Q: What does DFT (r2SCAN) give for H₂HfSe [No. 160] (-2.25% biaxial (0001) strain at constant perpendicular cell length)?
A: The softest optical mode frequency at q = 0 (negative if unstable) is 177.7 cm-1.

Task: estimate the DFT (r2SCAN) result for CHf₂N₂Ti [No. 139].
Answer: D(E) averaged from about 0.2 eV below to about 0.2 eV above E_F 0.261 states/eV per atom, directionally averaged bare plasma frequency 6.195 eV, intraband plasma energy for polarisation parallel to the basal plane 7.181 eV, intraband plasma energy for polarisation parallel to the c axis 3.468 eV, ρ_0λ averaged over transport directions 10.40 10⁻¹⁶ Ω m² and product of resistivity and electron mean free path in the ab plane 8.046 10⁻¹⁶ Ω m²

Q: What does DFT-PBEsol give for MgSe₂ [No. 58]?
A: The V/N is 22.8 Å³/atom.

Task: estimate the DFT-PBEsol result for MgNa₂Se₄Si [No. 121] (in the MgAg₂SiSe₄ lattice) (remark: without LO-TO splitting).
Answer: maximum zone-center phonon frequency (no LO-TO splitting) 435 cm-1

Q: What does DD-r²SCANH give for AgF₆GeTl [No. 149] (biaxially strained by -1.5% in the (0001) plane)?
A: The computed E_g^dir is 7.940 eV.

Task: estimate the PET-MAD-S 1.6 (machine-learned potential) result for AuNb₃ [No. 223] (biaxially strained by +1% in the (110) plane).
Answer: E(ε) − E(0) 1.588 meV atom⁻¹ and mean in-plane stress (negative in compression) 1.488 GPa

Q: What does M11-L give for Rb3WO3F3 [R3]?
A: The computed E_g^dir is 4.920 eV.

Task: estimate the DFT (r2SCAN) result for HgSSeZn [No. 156] (biaxially strained by +3% in the (0001) plane).
Answer: (0001) out-of-plane strain -2.044 %

Task: estimate the DFT-PBEsol result for Au₂MgTi [No. 194].
Answer: formation energy per atom -0.41 eV per atom

Task: estimate the PET-OMat-S (machine-learned potential) result for Pt2NiCuAl2 [R3m] (+2.25% shear strain between [1-100] and [11-20]).
Answer: E(ε) − E(0) 0.319 meV atom⁻¹ and τ 0.239 GPa

Task: estimate the PET-OMAD-S (machine-learned potential) result for CdTe₆Zn₅ [No. 157].
Answer: V/N 29.0 Å³/atom

Q: What does DFT (r2SCAN) give for cadmium oxide (CdO) [No. 225] (under uniaxial strain of -0.8% in the [001] direction)?
A: The E(ε) − E(0) is 0.384 meV atom⁻¹, the uniaxial stress (+ tensile, − compressive) is -1.196 GPa and the D(E) averaged from about 0.2 eV below to about 0.2 eV above E_F is 0.044 states/eV per atom.

Q: What does DFT (r2SCAN) give for V4MoC4 [I4/m]?
A: The D(E) averaged from about 0.2 eV below to about 0.2 eV above E_F is 0.481 states/eV per atom.

Q: What does DFT-PBEsol give for Ti2InN [P63/mmc]?
A: The intrinsic resistivity at 300 K is 31.9 uOhm cm.

Task: estimate the HSE06+D3 result for chlorine (Cl) [No. 14] (remark: doubtful: it relaxed to a cell whose proportions differ from the given one's by over 8%).
Answer: softest optical mode frequency at q = 0 (negative if unstable) 43.96 cm-1

Task: estimate the DFT (r2SCAN) result for Mo₃Nb₅ [No. 123] (under an applied pressure of 4.5 GPa).
Answer: computed energy band gap 0.00 eV

Q: What does mBEEF give for La₂O₆SrZr [No. 146]?
A: The computed E_g^dir is 4.897 eV.

Q: What does DFT-PBEsol give for GaN₂Ti [No. 123]?
A: The incompressibility is 239 GPa.

Task: estimate the DFT (r2SCAN) result for Ba₂PbS₃SrTe [No. 6].
Answer: D_calc 5.036 g cm⁻³, mean distance to the closest neighbouring atom 3.031 angstrom, lattice parameter a 7.777 angstrom, b 4.514 angstrom, lattice parameter c 7.931 angstrom and β (conventional cell) 110.0 deg

Task: estimate the hybrid DFT (HSE06) result for V3Mo3Ni2 [R32].
Answer: D(E) averaged from about 0.2 eV below to about 0.2 eV above E_F 0.437 states/eV per atom, spin polarization around the Fermi energy -1.96 % and max. atomic spin moment m_s 1.069 μ_B

Task: estimate the DFT-PBEsol result for AlGa₄P₄Sb [No. 44] (biaxially strained by -2% in the (001) plane).
Answer: E(ε) − E(0) 7.006 meV atom⁻¹ and mean in-plane stress (negative in compression) -2.656 GPa

Task: estimate the PET-MAD-S 1.6 (machine-learned potential) result for BCa₃O₃P [No. 194].
Answer: VRH shear modulus G 49.78 GPa, isotropic Young's modulus in the Voigt–Reuss–Hill (VRH) scheme 121.3 GPa, elastic stiffness constant C11 169.2 GPa, elastic stiffness constant C12 45.55 GPa, elastic stiffness constant C13 33.17 GPa and elastic stiffness constant C33 103.7 GPa

Task: estimate the DFT (r2SCAN) result for Bi₂Li₅Rb [No. 156] (remark: without LO-TO splitting).
Answer: maximum zone-center phonon frequency (no LO-TO splitting) 428 cm-1

Q: What does hybrid DFT (HSE06) give for MnWPt10 [C2/m] (remark: not the ground state; doubtful)?
A: The V/N is 15.1 Å³/atom.